DFT results

At the DFT (r2SCAN) level, CoMnCaSi2 (No. 119) shows a ρλ product along the least favorable axis of 22.4 ×10⁻¹⁶ Ω m² and a transport spin polarisation of 48 %. At the DFT (r2SCAN) level, PbPdSm (No. 189) shows a ΔEf of -0.83 eV/atom. At the DFT (r2SCAN) level, InZr3C2 MAX phase shows a N(EF) of 0.25 per eV per atom. At the DFT (r2SCAN) level, Zn6Ni6Y (No. 71) shows a dNN(Ni–Zn) of 2.42 angstrom, a nearest-neighbour Ni–Ni distance of 2.45 angstrom, a nearest-neighbour Zn–Zn distance of 2.54 angstrom and a dNN(Y–Zn) of 2.82 angstrom. According to DFT (r2SCAN), V2B (No. 140) has a ħω_p (intraband, unscreened) of 4.10 eV, a lowest unscreened intraband plasma energy over electric-field directions of 3.42 eV, a lowest plasmon energy of 22.90 eV, a solar absorptance of an opaque sample of 41 %, a T_lum (film thickness 10 nm) of 16 % and a hyperbolic bandwidth of 0.00 eV. According to r2SCAN+rVV10, CeLiPo2 (No. 166) has a cohesive energy per atom of 3.96 eV/atom, a mass density of 7.14 g/cm³ and a formation energy with SOC of -1.153 eV/atom. According to r2SCAN+U+rVV10, V2MgCl6 (No. 12) has an E_above_hull of 0.0 meV per atom and a mass density of 2.88 g/cm³. At the DFT (r2SCAN) level, PtNdSb (No. 186) shows a dNN(Pt–Sb) of 2.65 angstrom and a dNN(Nd–Pt) of 3.14 angstrom. At the r2SCAN+rVV10 level, Ba6PSe4 (Cmcm) shows a ΔEf of -1.98 eV/atom. According to DFT (r2SCAN), Ga4Ir2ZrSc (No. 38) has an average volume per atom of 16.6 Å³ per atom. According to r2SCAN+U, Na5CrP2O8F2 (No. 147) has an EFG Vzz (F) of 7.51 ×10²¹ V/m² and an asymmetry parameter of the electric field gradient at F of 0.18. According to DFT (r2SCAN), AlCu5Pt6 (No. 65) has a real part ε1 of the complex permittivity for 633 nm light of -6.3 and an ε″(633 nm) of 16. At the r2SCAN+rVV10 level, Pb2AgCsBr6 (No. 146) shows a dNN(Ag–Br) of 2.88 angstrom, a dNN(Pb–Br) of 2.95 angstrom and a dNN(Cs–Br) of 3.48 angstrom. At the DFT (r2SCAN) level, Eu2GeO7C (No. 2) shows an average Bader volume of Eu of 14.9 Å3, an average Bader volume of Ge of 8.0 Å3, an average Bader volume of C of 2.9 Å3 and an average Bader volume of O of 13.9 Å3. According to r2SCAN+rVV10 shifted to the HSE06 gap, C4H4O6Pb (No. 19) has a n (E ∥ a, λ = 589 nm) of 1.87, a refractive index n along [010] at λ = 589 nm of 1.85 and a refractive index n in the crystallographic c direction at λ = 589 nm of 1.78. According to DFT (r2SCAN), GaZn2Ru (No. 11) has a C46 of -3.2 GPa.